First-principles data

Compound, Case, Functional, Remark, Result
amorphous TiO2 with 4.1 OH/nm², "reaction O-H* + Ru(EtCp)2 → O-Ru(EtCp)* + EtCpH (Ru(EtCp)2 = bis(ethylcyclopentadienyl)ruthenium) at a full inhibitor layer of bis(dimethylamino)dimethylsilane (bound by SiMe2(NMe2)2 + H* → SiC4H12N* + C2H7N; 2.0 per nm²), less one molecule per cell,, 1.46 nm² cell, gas at 10 Pa", transition-state theory on r2SCAN+rVV10, not checked against measurements; one patch of a glass that a learned potential made; with estimated vibrations, "Arrhenius-form activation energy for release of the gaseous product from the surface at 250 °C 1.29 eV; log10(A_des / s⁻¹) for the gaseous product at 250 °C 18.3; lg(k_des/s⁻¹) for gaseous product desorption, T = 250 °C 5.8"
amorphous SiO2 with 4.1 OH/nm², "reaction [C2H3O2]* + Mo(PhEt)2 → [C2H3O2]Mo(PhEt)* + PhEt (Mo(PhEt)2 = bis(ethylbenzene)molybdenum) at a full inhibitor layer of acetic acid (bound by AcOH + OH* → C2H3O2* + H2O; 3.4 per nm²), 1.45 nm² cell, gas at 10 Pa", transition-state theory on optB88-vdW//r2SCAN+rVV10, not checked against measurements; one patch of a glass that a learned potential made; the separated products may be too high; the slab has a lower form; with estimated vibrations, "Arrhenius-form activation energy for release of the gaseous product from the surface at 250 °C 0.61 eV; lg(k_des/s⁻¹) for gaseous product desorption, T = 250 °C 10.3"
"NH2/NH-terminated amorphous Si3N4 (4.3 NH2/nm², 4.3 NH/nm²)", "reaction N-H* + MoO2Cl2 → N-MoO2Cl* + HCl at a full inhibitor layer of CF3C2H4SH (bound by CF3C2H4SH + NH2* → C3H4SF3* + NH3; 3.4 per nm²), less one molecule per cell,, 1.16 nm² cell, gas at 10 Pa", transition-state theory on rev-vdW-DF2//r2SCAN+rVV10, not checked against measurements; its edge-sharing tetrahedra may be unusually reactive; one patch of a glass that a learned potential made; the reference layer relaxed to a lower form; the slab has a lower form; with estimated vibrations, "Arrhenius-form activation energy for release of the gaseous product from the surface at 400 °C 0.44 eV; lg(k_des/s⁻¹) for gaseous product desorption, T = 400 °C 12.7"
amorphous HfO2 with 6.7 OH per nm², "reaction O-H* + HfI4 → O-HfI3* + HI at a full inhibitor layer of bis(dimethylamino)dimethylsilane (bound by SiMe2(NMe2)2 + H* → SiC4H12N* + C2H7N; 1.7 per nm²), less one molecule per cell,, 1.19 nm² cell, gas at 10 Pa", transition-state theory on optB88-vdW//r2SCAN+rVV10, not checked against measurements; one patch of a glass that a learned potential made; other bonds change too; with estimated vibrations, "Arrhenius-form activation energy for release of the gaseous product from the surface at 250 °C 0.60 eV; lg(k_des/s⁻¹) for gaseous product desorption, T = 250 °C 9.7"